Calculated properties

## ligand redistribution NbI₅(g) + TiCl₄(g) → NbClI₄(g) + TiCl₃I(g)
transition-state theory with Eckart tunneling on ωB97M-V//ωB97X-D3(BJ) results
remark: not checked against measurements; overstated, as the saddle lies below the reactants
log₁₀ of the rate coefficient in cm³ molecule⁻¹ s⁻¹ at 100 °C in the high-pressure limit: -15.4
log₁₀ of the rate coefficient in cm³ molecule⁻¹ s⁻¹ at 200 °C in the high-pressure limit: -15.5
log₁₀ of the rate coefficient in cm³ molecule⁻¹ s⁻¹ at 300 °C in the high-pressure limit: -15.5
log₁₀ of the rate coefficient in cm³ molecule⁻¹ s⁻¹ at 400 °C in the high-pressure limit: -15.5

## gas-phase oxidative addition Ru(Me-amd)2(CO) + HI → RuH(Me-amd)2I(CO), Me-amd: N,N'-dimethylacetamidinate
transition-state theory with Eckart tunneling on PBE0-D3(BJ)//ωB97X-D3(BJ) results
remark: the same calculation in ωB97M-V missed its lab check on rates; in ωB97M-V at 300 °C it's limited by collisions, so only an upper bound; overstated, as the saddle lies below the reactants; may be far slower at low pressure
log₁₀ of the rate coefficient in cm³ molecule⁻¹ s⁻¹ at 100 °C in the high-pressure limit: -9.6
log₁₀ of the rate coefficient in cm³ molecule⁻¹ s⁻¹ at 200 °C in the high-pressure limit: -9.6
log₁₀ of the rate coefficient in cm³ molecule⁻¹ s⁻¹ at 300 °C in the high-pressure limit: -9.6
log₁₀ of the rate coefficient in cm³ molecule⁻¹ s⁻¹ at 400 °C in the high-pressure limit: -9.7

## gas-phase proton-transfer reaction Al(CH₃)ClF + HF → AlClF₂ + CH₄
transition-state theory with Eckart tunneling on PW6B95-D3(BJ)//ωB97X-D3(BJ) results
remark: the same calculation in ωB97M-V missed its lab check on rates; overstated, as the saddle lies below the reactants
log₁₀ of the rate coefficient in cm³ molecule⁻¹ s⁻¹ at 100 °C in the high-pressure limit: -11.2
log₁₀ of the rate coefficient in cm³ molecule⁻¹ s⁻¹ at 200 °C in the high-pressure limit: -11.6
log₁₀ of the rate coefficient in cm³ molecule⁻¹ s⁻¹ at 300 °C in the high-pressure limit: -11.8
log₁₀ of the rate coefficient in cm³ molecule⁻¹ s⁻¹ at 400 °C in the high-pressure limit: -12.0

## the gas-phase oxidative addition Ir(hfac)(CO) + CH3CH2I → Ir(C2H5)(hfac)I(CO), hfac: hexafluoroacetylacetonate
transition-state theory with Eckart tunneling on r²SCAN-D4//ωB97X-D3(BJ) results
remark: the same calculation in ωB97M-V missed its lab check on rates; overstated, as the saddle lies below the reactants; may be far slower at low pressure; backside and radical paths weren't searched
log₁₀ of the rate coefficient in cm³ molecule⁻¹ s⁻¹ at 100 °C in the high-pressure limit: -9.7
log₁₀ of the rate coefficient in cm³ molecule⁻¹ s⁻¹ at 200 °C in the high-pressure limit: -9.6
log₁₀ of the rate coefficient in cm³ molecule⁻¹ s⁻¹ at 300 °C in the high-pressure limit: -9.6
log₁₀ of the rate coefficient in cm³ molecule⁻¹ s⁻¹ at 400 °C in the high-pressure limit: -9.7

## homogeneous gas-phase reaction of the Hf(N(CH₃)₂)4 precursor with SiH₂Cl₂ (silylated product Hf(N(CH₃)₂)3(SiHCl₂), byproduct HN(CH₃)₂)
transition-state theory with Eckart tunneling on ωB97M-V//ωB97X-D3(BJ) results
remark: not checked against measurements; part of the path wasn't followed, so the barrier may be higher
log₁₀ of the rate coefficient in cm³ molecule⁻¹ s⁻¹ at 100 °C in the high-pressure limit: -25.2
log₁₀ of the rate coefficient in cm³ molecule⁻¹ s⁻¹ at 200 °C in the high-pressure limit: -23.1
log₁₀ of the rate coefficient in cm³ molecule⁻¹ s⁻¹ at 300 °C in the high-pressure limit: -21.8
log₁₀ of the rate coefficient in cm³ molecule⁻¹ s⁻¹ at 400 °C in the high-pressure limit: -20.8

## gas-phase proton-transfer reaction ZrCl₃I + HI → ZrCl₂I₂ + HCl
transition-state theory with Eckart tunneling on ωB97M-V//ωB97X-D3(BJ) results
remark: this method missed its lab check on rates
log₁₀ of the rate coefficient in cm³ molecule⁻¹ s⁻¹ at 100 °C in the high-pressure limit: -19.3
log₁₀ of the rate coefficient in cm³ molecule⁻¹ s⁻¹ at 200 °C in the high-pressure limit: -18.0
log₁₀ of the rate coefficient in cm³ molecule⁻¹ s⁻¹ at 300 °C in the high-pressure limit: -17.1
log₁₀ of the rate coefficient in cm³ molecule⁻¹ s⁻¹ at 400 °C in the high-pressure limit: -16.4

## gas-phase protolysis Pt(MeCp)(CH3)3 + CH3C(O)OH → Pt(CH3C(O)O)(CH3)3 + MeCpH, MeCpH: 1-methylcyclopentadiene
transition-state theory with Eckart tunneling on PBE0-D3(BJ)//ωB97X-D3(BJ) results
remark: the same calculation in ωB97M-V missed its lab check on rates; part of the path wasn't followed, so the barrier may be higher
log₁₀ of the rate coefficient in cm³ molecule⁻¹ s⁻¹ at 100 °C in the high-pressure limit: -24.2
log₁₀ of the rate coefficient in cm³ molecule⁻¹ s⁻¹ at 200 °C in the high-pressure limit: -22.4
log₁₀ of the rate coefficient in cm³ molecule⁻¹ s⁻¹ at 300 °C in the high-pressure limit: -21.1
log₁₀ of the rate coefficient in cm³ molecule⁻¹ s⁻¹ at 400 °C in the high-pressure limit: -20.3

## gas-phase proton-transfer reaction TiCl₄ + HBr → TiBrCl₃ + HCl
transition-state theory with Eckart tunneling on r²SCAN-D4//ωB97X-D3(BJ) results
remark: the same calculation in ωB97M-V missed its lab check on rates
log₁₀ of the rate coefficient in cm³ molecule⁻¹ s⁻¹ at 100 °C in the high-pressure limit: -18.4
log₁₀ of the rate coefficient in cm³ molecule⁻¹ s⁻¹ at 200 °C in the high-pressure limit: -17.1
log₁₀ of the rate coefficient in cm³ molecule⁻¹ s⁻¹ at 300 °C in the high-pressure limit: -16.2
log₁₀ of the rate coefficient in cm³ molecule⁻¹ s⁻¹ at 400 °C in the high-pressure limit: -15.6

## gas-phase abstraction Cu(hfac)(vtms) + CH3 → Cu(Si(CH2)(CH3)2(CHCH2))(hfac) + CH4, hfac: hexafluoroacetylacetonate, vtms: vinyltrimethylsilane, SiC5H12
transition-state theory with Eckart tunneling on ωB97M-V//ωB97X-D3(BJ) results
remark: not checked against measurements
log₁₀ of the rate coefficient in cm³ molecule⁻¹ s⁻¹ at 100 °C in the high-pressure limit: -19.2
log₁₀ of the rate coefficient in cm³ molecule⁻¹ s⁻¹ at 200 °C in the high-pressure limit: -18.2
log₁₀ of the rate coefficient in cm³ molecule⁻¹ s⁻¹ at 300 °C in the high-pressure limit: -17.5
log₁₀ of the rate coefficient in cm³ molecule⁻¹ s⁻¹ at 400 °C in the high-pressure limit: -16.9

## ligand redistribution TaHF₄(g) + SiH₄(g) → TaH₂F₃(g) + SiH₃F(g)
transition-state theory with Eckart tunneling on PW6B95-D3(BJ)//ωB97X-D3(BJ) results
remark: not checked against measurements
log₁₀ of the rate coefficient in cm³ molecule⁻¹ s⁻¹ at 100 °C in the high-pressure limit: -24.4
log₁₀ of the rate coefficient in cm³ molecule⁻¹ s⁻¹ at 200 °C in the high-pressure limit: -22.1
log₁₀ of the rate coefficient in cm³ molecule⁻¹ s⁻¹ at 300 °C in the high-pressure limit: -20.5
log₁₀ of the rate coefficient in cm³ molecule⁻¹ s⁻¹ at 400 °C in the high-pressure limit: -19.4

## reaction of NbI₅ with SiH₂Cl₂ to form Nb(SiHCl₂)I₄ and HI in the gas phase
transition-state theory with Eckart tunneling on PW6B95-D3(BJ)//ωB97X-D3(BJ) results
remark: not checked against measurements
log₁₀ of the rate coefficient in cm³ molecule⁻¹ s⁻¹ at 100 °C in the high-pressure limit: -26.3
log₁₀ of the rate coefficient in cm³ molecule⁻¹ s⁻¹ at 200 °C in the high-pressure limit: -24.1
log₁₀ of the rate coefficient in cm³ molecule⁻¹ s⁻¹ at 300 °C in the high-pressure limit: -22.6
log₁₀ of the rate coefficient in cm³ molecule⁻¹ s⁻¹ at 400 °C in the high-pressure limit: -21.5

## gas-phase proton-transfer reaction TaH₂I₃ + H₂ → TaH₃I₂ + HI
transition-state theory with Eckart tunneling on PBE0-D3(BJ)//ωB97X-D3(BJ) results
remark: the same calculation in ωB97M-V missed its lab check on rates
log₁₀ of the rate coefficient in cm³ molecule⁻¹ s⁻¹ at 100 °C in the high-pressure limit: -30.4
log₁₀ of the rate coefficient in cm³ molecule⁻¹ s⁻¹ at 200 °C in the high-pressure limit: -26.4
log₁₀ of the rate coefficient in cm³ molecule⁻¹ s⁻¹ at 300 °C in the high-pressure limit: -23.7
log₁₀ of the rate coefficient in cm³ molecule⁻¹ s⁻¹ at 400 °C in the high-pressure limit: -21.9

## formation of Pt(CH₂)(CH₃)(CO)₂ and NH₃ from Pt(CH₃)₂(CO)₂ and NH₂ via gas-phase abstraction
transition-state theory with Eckart tunneling on PW6B95-D3(BJ)//ωB97X-D3(BJ) results
remark: not checked against measurements
log₁₀ of the rate coefficient in cm³ molecule⁻¹ s⁻¹ at 100 °C in the high-pressure limit: -15.6
log₁₀ of the rate coefficient in cm³ molecule⁻¹ s⁻¹ at 200 °C in the high-pressure limit: -15.1
log₁₀ of the rate coefficient in cm³ molecule⁻¹ s⁻¹ at 300 °C in the high-pressure limit: -14.8
log₁₀ of the rate coefficient in cm³ molecule⁻¹ s⁻¹ at 400 °C in the high-pressure limit: -14.5

## gas-phase protolysis MoH2Cp2 + (CH3)3CNH2 → MoH((CH3)3CNH)Cp2 + H2
transition-state theory with Eckart tunneling on PBE0-D3(BJ)//ωB97X-D3(BJ) results
remark: the same calculation in ωB97M-V missed its lab check on rates
log₁₀ of the rate coefficient in cm³ molecule⁻¹ s⁻¹ at 100 °C in the high-pressure limit: -53.7
log₁₀ of the rate coefficient in cm³ molecule⁻¹ s⁻¹ at 200 °C in the high-pressure limit: -45.6
log₁₀ of the rate coefficient in cm³ molecule⁻¹ s⁻¹ at 300 °C in the high-pressure limit: -40.3
log₁₀ of the rate coefficient in cm³ molecule⁻¹ s⁻¹ at 400 °C in the high-pressure limit: -36.5

## gas-phase proton-transfer reaction AlH(CH₃)₂ + H₂O₂ → AlH(CH₃)(OOH) + CH₄
transition-state theory with Eckart tunneling on ωB97M-V//ωB97X-D3(BJ) results
remark: this method missed its lab check on rates; overstated, as the saddle lies below the reactants
log₁₀ of the rate coefficient in cm³ molecule⁻¹ s⁻¹ at 100 °C in the high-pressure limit: -13.9
log₁₀ of the rate coefficient in cm³ molecule⁻¹ s⁻¹ at 200 °C in the high-pressure limit: -13.9
log₁₀ of the rate coefficient in cm³ molecule⁻¹ s⁻¹ at 300 °C in the high-pressure limit: -13.9
log₁₀ of the rate coefficient in cm³ molecule⁻¹ s⁻¹ at 400 °C in the high-pressure limit: -13.8

## the gas-phase silylation HfI4 + SiH2Cl2 → Hf(SiHCl2)I3 + HI
transition-state theory with Eckart tunneling on PBE0-D3(BJ)//ωB97X-D3(BJ) results
remark: not checked against measurements
log₁₀ of the rate coefficient in cm³ molecule⁻¹ s⁻¹ at 100 °C in the high-pressure limit: -36.9
log₁₀ of the rate coefficient in cm³ molecule⁻¹ s⁻¹ at 200 °C in the high-pressure limit: -32.1
log₁₀ of the rate coefficient in cm³ molecule⁻¹ s⁻¹ at 300 °C in the high-pressure limit: -29.0
log₁₀ of the rate coefficient in cm³ molecule⁻¹ s⁻¹ at 400 °C in the high-pressure limit: -26.7

## gas-phase ligand exchange Cu(P(CH3)3)(acac) + Al(CH3)3 → Cu(P(CH3)3)(CH3) + Al(acac)(CH3)2, acac: acetylacetonate
transition-state theory with Eckart tunneling on r²SCAN-D4//ωB97X-D3(BJ) results
remark: not checked against measurements; a far lower saddle may exist; overstated, as the saddle lies below the reactants
log₁₀ of the rate coefficient in cm³ molecule⁻¹ s⁻¹ at 100 °C in the high-pressure limit: -13.0
log₁₀ of the rate coefficient in cm³ molecule⁻¹ s⁻¹ at 200 °C in the high-pressure limit: -13.8
log₁₀ of the rate coefficient in cm³ molecule⁻¹ s⁻¹ at 300 °C in the high-pressure limit: -14.2
log₁₀ of the rate coefficient in cm³ molecule⁻¹ s⁻¹ at 400 °C in the high-pressure limit: -14.5

## gas-phase exchange SiH(N(CH₃)₂)3 + GeH₄ = SiH₂(N(CH₃)₂)2 + GeH₃N(CH₃)₂
transition-state theory with Eckart tunneling on ωB97M-V//ωB97X-D3(BJ) results
remark: not checked against measurements
log₁₀ of the rate coefficient in cm³ molecule⁻¹ s⁻¹ at 100 °C in the high-pressure limit: -34.2
log₁₀ of the rate coefficient in cm³ molecule⁻¹ s⁻¹ at 200 °C in the high-pressure limit: -30.0
log₁₀ of the rate coefficient in cm³ molecule⁻¹ s⁻¹ at 300 °C in the high-pressure limit: -27.2
log₁₀ of the rate coefficient in cm³ molecule⁻¹ s⁻¹ at 400 °C in the high-pressure limit: -25.3

## gas-phase proton-transfer reaction SiH₂FN(CH₃)₂ + HF → SiHF₂N(CH₃)₂ + H₂
transition-state theory with Eckart tunneling on PBE0-D3(BJ)//ωB97X-D3(BJ) results
remark: the same calculation in ωB97M-V missed its lab check on rates
log₁₀ of the rate coefficient in cm³ molecule⁻¹ s⁻¹ at 100 °C in the high-pressure limit: -26.5
log₁₀ of the rate coefficient in cm³ molecule⁻¹ s⁻¹ at 200 °C in the high-pressure limit: -23.8
log₁₀ of the rate coefficient in cm³ molecule⁻¹ s⁻¹ at 300 °C in the high-pressure limit: -21.9
log₁₀ of the rate coefficient in cm³ molecule⁻¹ s⁻¹ at 400 °C in the high-pressure limit: -20.6

## gas-phase abstraction Cu(P(CH3)3)Cp + NH2 → Cu(P(CH2)(CH3)2)Cp + NH3
transition-state theory with Eckart tunneling on r²SCAN-D4//ωB97X-D3(BJ) results
remark: not checked against measurements; overstated, as the saddle lies below the reactants
log₁₀ of the rate coefficient in cm³ molecule⁻¹ s⁻¹ at 100 °C in the high-pressure limit: -9.9
log₁₀ of the rate coefficient in cm³ molecule⁻¹ s⁻¹ at 200 °C in the high-pressure limit: -10.6
log₁₀ of the rate coefficient in cm³ molecule⁻¹ s⁻¹ at 300 °C in the high-pressure limit: -11.1
log₁₀ of the rate coefficient in cm³ molecule⁻¹ s⁻¹ at 400 °C in the high-pressure limit: -11.4

## gas-phase protolysis TaH3Cp2 + PH3 → TaH3(PH2)Cp + CpH
transition-state theory with Eckart tunneling on ωB97M-V//ωB97X-D3(BJ) results
remark: this method missed its lab check on rates
log₁₀ of the rate coefficient in cm³ molecule⁻¹ s⁻¹ at 100 °C in the high-pressure limit: -47.0
log₁₀ of the rate coefficient in cm³ molecule⁻¹ s⁻¹ at 200 °C in the high-pressure limit: -39.8
log₁₀ of the rate coefficient in cm³ molecule⁻¹ s⁻¹ at 300 °C in the high-pressure limit: -35.1
log₁₀ of the rate coefficient in cm³ molecule⁻¹ s⁻¹ at 400 °C in the high-pressure limit: -31.7

## gas-phase proton-transfer reaction PtF₆ + H₂O₂ → Pt(OOH)F₅ + HF
transition-state theory with Eckart tunneling on PW6B95-D3(BJ)//ωB97X-D3(BJ) results
remark: the same calculation in ωB97M-V missed its lab check on rates; in ωB97M-V at 300 °C it's limited by collisions, so only an upper bound; overstated, as the saddle lies below the reactants; strong spin-orbit coupling is left out
log₁₀ of the rate coefficient in cm³ molecule⁻¹ s⁻¹ at 100 °C in the high-pressure limit: -9.4
log₁₀ of the rate coefficient in cm³ molecule⁻¹ s⁻¹ at 200 °C in the high-pressure limit: -9.3
log₁₀ of the rate coefficient in cm³ molecule⁻¹ s⁻¹ at 300 °C in the high-pressure limit: -9.3
log₁₀ of the rate coefficient in cm³ molecule⁻¹ s⁻¹ at 400 °C in the high-pressure limit: -9.3

## gas-phase reaction MoCp2 + cyclo[NHSiH2NHSiH2] → MoH(cyclo[NSiH2NHSiH2])Cp2, second reactant: a molecular model of a silazane ring of two Si; surface modeled: silicon nitride
transition-state theory with Eckart tunneling on PW6B95-D3(BJ)//ωB97X-D3(BJ) results
remark: not checked against measurements; a structure keeps a stray imaginary mode; needs a change of spin, so may be far slower; another path, which needs no crossing of spins, may set the rate
log10 k_HPL (singlet pathway, T = 100 °C, k in cm³/molecule/s): -19.1
log10 k_HPL (singlet pathway, T = 200 °C, k in cm³/molecule/s): -18.4
log10 k_HPL (singlet pathway, T = 300 °C, k in cm³/molecule/s): -17.9
log10 k_HPL (singlet pathway, T = 400 °C, k in cm³/molecule/s): -17.5

## gas-phase abstraction Pt(CH3)3Cp + NH2 → Pt(CH2)(CH3)2Cp + NH3
transition-state theory with Eckart tunneling on PBE0-D3(BJ)//ωB97X-D3(BJ) results
remark: not checked against measurements
log₁₀ of the rate coefficient in cm³ molecule⁻¹ s⁻¹ at 100 °C in the high-pressure limit: -14.4
log₁₀ of the rate coefficient in cm³ molecule⁻¹ s⁻¹ at 200 °C in the high-pressure limit: -14.2
log₁₀ of the rate coefficient in cm³ molecule⁻¹ s⁻¹ at 300 °C in the high-pressure limit: -14.1
log₁₀ of the rate coefficient in cm³ molecule⁻¹ s⁻¹ at 400 °C in the high-pressure limit: -13.9

## the gas-phase protolysis SiH2(N(CH3)2)(OH) + H2O → SiH(N(CH3)2)(OH)2 + H2
transition-state theory with Eckart tunneling on PBE0-D3(BJ)//ωB97X-D3(BJ) results
remark: the same calculation in ωB97M-V missed its lab check on rates
log₁₀ of the rate coefficient in cm³ molecule⁻¹ s⁻¹ at 100 °C in the high-pressure limit: -29.5
log₁₀ of the rate coefficient in cm³ molecule⁻¹ s⁻¹ at 200 °C in the high-pressure limit: -26.4
log₁₀ of the rate coefficient in cm³ molecule⁻¹ s⁻¹ at 300 °C in the high-pressure limit: -24.3
log₁₀ of the rate coefficient in cm³ molecule⁻¹ s⁻¹ at 400 °C in the high-pressure limit: -22.7

## gas-phase ligand exchange Ta(N(CH₃)₂)5 + SiH₂Cl₂ → Ta(N(CH₃)₂)4Cl + SiH₂ClN(CH₃)₂
transition-state theory with Eckart tunneling on ωB97M-V//ωB97X-D3(BJ) results
remark: not checked against measurements; overstated, as the saddle lies below the reactants
log₁₀ of the rate coefficient in cm³ molecule⁻¹ s⁻¹ at 100 °C in the high-pressure limit: -17.7
log₁₀ of the rate coefficient in cm³ molecule⁻¹ s⁻¹ at 200 °C in the high-pressure limit: -17.5
log₁₀ of the rate coefficient in cm³ molecule⁻¹ s⁻¹ at 300 °C in the high-pressure limit: -17.3
log₁₀ of the rate coefficient in cm³ molecule⁻¹ s⁻¹ at 400 °C in the high-pressure limit: -17.1

## ligand redistribution PtCl₂(CO)₂(g) + Ga(CH₃)₃(g) → Pt(CH₃)Cl(CO)₂(g) + Ga(CH₃)₂Cl(g)
transition-state theory with Eckart tunneling on PBE0-D3(BJ)//ωB97X-D3(BJ) results
remark: not checked against measurements
log₁₀ of the rate coefficient in cm³ molecule⁻¹ s⁻¹ at 100 °C in the high-pressure limit: -20.1
log₁₀ of the rate coefficient in cm³ molecule⁻¹ s⁻¹ at 200 °C in the high-pressure limit: -19.1
log₁₀ of the rate coefficient in cm³ molecule⁻¹ s⁻¹ at 300 °C in the high-pressure limit: -18.4
log₁₀ of the rate coefficient in cm³ molecule⁻¹ s⁻¹ at 400 °C in the high-pressure limit: -17.9

## ligand redistribution RuHF₄(g) + SiH₄(g) → RuH₂F₃(g) + SiH₃F(g)
transition-state theory with Eckart tunneling on PW6B95-D3(BJ)//ωB97X-D3(BJ) results
remark: not checked against measurements; needs a change of spin, so may be far slower
log₁₀ k∞(100 °C) on the quartet PES (k∞ in cm³ molecule⁻¹ s⁻¹): -18.4
log₁₀ k∞(200 °C) on the quartet PES (k∞ in cm³ molecule⁻¹ s⁻¹): -17.2
log₁₀ k∞(300 °C) on the quartet PES (k∞ in cm³ molecule⁻¹ s⁻¹): -16.4
log₁₀ k∞(400 °C) on the quartet PES (k∞ in cm³ molecule⁻¹ s⁻¹): -15.8

## the gas-phase abstraction Ni(Me-amd)2 + CH3 → Ni(CH3NC(CH3)NCH2)(Me-amd) + CH4, Me-amd: N,N'-dimethylacetamidinate
transition-state theory with Eckart tunneling on PW6B95-D3(BJ)//ωB97X-D3(BJ) results
remark: not checked against measurements
log₁₀ of the rate coefficient in cm³ molecule⁻¹ s⁻¹ at 100 °C in the high-pressure limit: -14.8
log₁₀ of the rate coefficient in cm³ molecule⁻¹ s⁻¹ at 200 °C in the high-pressure limit: -14.4
log₁₀ of the rate coefficient in cm³ molecule⁻¹ s⁻¹ at 300 °C in the high-pressure limit: -14.1
log₁₀ of the rate coefficient in cm³ molecule⁻¹ s⁻¹ at 400 °C in the high-pressure limit: -13.9

## the gas-phase protolysis Mo(OH)3F3 + H2O → Mo(OH)4F2 + HF
transition-state theory with Eckart tunneling on r²SCAN-D4//ωB97X-D3(BJ) results
remark: the same calculation in ωB97M-V missed its lab check on rates
log₁₀ of the rate coefficient in cm³ molecule⁻¹ s⁻¹ at 100 °C in the high-pressure limit: -19.5
log₁₀ of the rate coefficient in cm³ molecule⁻¹ s⁻¹ at 200 °C in the high-pressure limit: -18.4
log₁₀ of the rate coefficient in cm³ molecule⁻¹ s⁻¹ at 300 °C in the high-pressure limit: -17.6
log₁₀ of the rate coefficient in cm³ molecule⁻¹ s⁻¹ at 400 °C in the high-pressure limit: -17.1

## ligand redistribution Si(CH₃)(OCH₃)₃(g) + Al(CH₃)₃(g) → Si(CH₃)₂(OCH₃)₂(g) + Al(CH₃O)(CH₃)₂(g)
transition-state theory with Eckart tunneling on PW6B95-D3(BJ)//ωB97X-D3(BJ) results
remark: not checked against measurements
log₁₀ of the rate coefficient in cm³ molecule⁻¹ s⁻¹ at 100 °C in the high-pressure limit: -21.1
log₁₀ of the rate coefficient in cm³ molecule⁻¹ s⁻¹ at 200 °C in the high-pressure limit: -20.2
log₁₀ of the rate coefficient in cm³ molecule⁻¹ s⁻¹ at 300 °C in the high-pressure limit: -19.5
log₁₀ of the rate coefficient in cm³ molecule⁻¹ s⁻¹ at 400 °C in the high-pressure limit: -19.0

## gas-phase reaction CoCp(CO) + Si(OOH)(OSiH3)3 → CoH(OOSi(OSiH3)3)Cp(CO), second reactant: a molecular model of a hydroperoxide; surface modeled: silica
transition-state theory with Eckart tunneling on r²SCAN-D4//ωB97X-D3(BJ) results
remark: not checked against measurements; needs a change of spin, so may be far slower
log10 k_HPL (singlet pathway, T = 100 °C, k in cm³/molecule/s): -19.0
log10 k_HPL (singlet pathway, T = 200 °C, k in cm³/molecule/s): -18.8
log10 k_HPL (singlet pathway, T = 300 °C, k in cm³/molecule/s): -18.6
log10 k_HPL (singlet pathway, T = 400 °C, k in cm³/molecule/s): -18.5